Simulation summary

| Compound | Symmetry | Functional | Field gradient Vzz (Au) [×10²¹ V/m²] | Field gradient's asymmetry (Au) |
|---|---|---|---|---|
| Ba2AuZn3Sn4 | P-4m2 | r²SCAN | -7.66 | 0.00 |